Calculated properties

HSE06 on r²SCAN geometries run on tin-doped InAs (F-43m) with a dopant concentration of 5.6×10²⁰ atoms/cm³ (3.12% of the arsenic replaced), periodic dopant array, charge state q = 0, cell fixed to the undoped r2SCAN+rVV10 lattice, no SOC (remark: this method missed its lab check) finished: rigid-band blue shift of the absorption edge of the undoped host at the same hole density = 0.387 eV, hole optical mass from rigid-band filling of the pure host to the same carrier concentration = 0.450 mₑ, unscreened ħω_p (undoped host, rigid bands, same hole concentration) = 1.30 eV
r2SCAN run on MgZnO2, Pmc2₁ phase, with 12.5% of Mg replaced by In (2.6 × 10^21 cm^-3), neutral dopants arranged periodically in an ordered alloy, fixed undoped r2SCAN cell, without spin-orbit interaction (remark: the same calculation in HSE06 missed its lab check) finished: Burstein–Moss shift ΔE_BM (undoped host, rigid bands, same electron concentration) = 1.588 eV, electron optical mass (pristine host, rigid-band model, same carrier concentration) = 0.601 mₑ, unscreened plasma energy of the undoped host in the rigid-band approximation at the same electron concentration = 2.46 eV
TASK on r²SCAN geometries run on heavily germanium-doped InN (P63mc, 6.25% of the indium replaced, 2.0×10²¹ dopant atoms/cm³), regularly spaced neutral dopants, constrained to the pristine r2SCAN cell, no SO coupling (remark: the same calculation in HSE06 missed its lab check) finished: Burstein–Moss shift ΔE_BM (undoped host, rigid bands, same electron concentration) = 2.334 eV, electron optical mass (pristine host, rigid-band model, same carrier concentration) = 0.525 mₑ, unscreened plasma energy of the undoped host in the rigid-band approximation at the same electron concentration = 2.30 eV
LAK on r²SCAN geometries run on Ge (Fd-3m) doped with 0.781 at.% substitutional Be (3.4×10²⁰ cm⁻³), periodic charge-neutral doping, pristine r2SCAN lattice constants, SOC not included, using the L-valley conduction band edge (remark: the same calculation in HSE06 missed its lab check) finished: optical band gap widening = 0.531 eV, m*_opt (holes) = 0.300 mₑ, unscreened Drude plasma energy = 1.77 eV